DFT (PBE) predicts that a neutral antimony-on-sulfur antisite (next to 1 Bi and 2 Sb) in a sheet of BiSbS3 (20-atom cell) has a net spin moment of the cell of 0.975 μB and a largest spin moment on one atom of 0.106 μB.
DFT (PBE) gives a substitutional phosphorus impurity at the oxygen site (4-fold site) in orthorhombic LaInO3 (4.17% P) a net spin moment of the cell of 0.998 μB and a largest spin moment on one atom of 0.310 μB.
r2SCAN+rVV10 predicts that a neutral bismuth-site vacancy (site 1 of 2) in monoclinic Bi2TiWO8 (space group #5) (24-atom cell) has a net spin moment of the cell of 1 μB and a largest spin moment on one atom of 0.463 μB.
DFT (r2SCAN) gives Hf substituting for Zr in ZrCoNiSi2 (space group I-4m2) (1 in 5) (remark: doubtful) a net spin moment of the cell of 5.939 μB.
DFT (PBE) gives a neutral Ag-on-Sc antisite in ScAgO2 (space group P63/mmc) (32-atom cell) (remark: doubtful: the moment doesn't fit the electron count, so bands are partly filled on this k-mesh) a net spin moment of the cell of 1.625 μB and a largest spin moment on one atom of 0.512 μB.
vdW-DF-C09 predicts that a substitutional vanadium impurity at the molybdenum site (site 3 of 4) in trigonal MoSSe (space group #156) (25% V) (remark: doubtful: the moment doesn't fit the electron count, so bands are partly filled on this k-mesh) has a net spin moment of the cell of 0.789 μB and a largest spin moment on one atom of 0.788 μB.
DFT (PBE) predicts that a substitutional chlorine impurity at the tellurium site in rhombohedral ZnTe (space group #160) (under +2% of biaxial strain in the (111) plane, 25% Cl) (remark: doubtful) has a net spin moment of the cell of 0.289 μB and a largest spin moment on one atom of 0.028 μB.
r2SCAN+rVV10 predicts that a substitutional phosphorus impurity at the sulfur site (next to 3 Sn) in trigonal Sn2PtS4Se2 (space group #164) (1 in 16) (remark: doubtful: the moment doesn't fit the electron count, so bands are partly filled on this k-mesh) has a net spin moment of the cell of 0.556 μB and a largest spin moment on one atom of 0.065 μB.
r2SCAN+rVV10 gives a substitutional manganese impurity at the aluminum site (site 1 of 2) in monoclinic InGa3Al2N6 (space group #8) (25% Mn) a net spin moment of the cell of 4 μB and a largest spin moment on one atom of 3.232 μB.
DFT (PBE) gives a neutral arsenic-on-indium antisite in trigonal InGaPAs (space group #156) (36-atom cell) (remark: doubtful) a net spin moment of the cell of 0.248 μB and a largest spin moment on one atom of 0.041 μB.
DFT (PBEsol) gives Ca substituting for Fe in FePb2TaO6 (space group Fm-3m) (1 in 4) a net spin moment of the cell of 14 μB and a largest spin moment on one atom of 3.753 μB.
DFT (LDA) gives a neutral iodine-site vacancy (site 1 of 2) in trigonal Ge3Br2I4 (space group #164) (36-atom cell) (remark: doubtful: the moment doesn't fit the electron count, so bands are partly filled on this k-mesh) a net spin moment of the cell of 0.789 μB and a largest spin moment on one atom of 0.208 μB.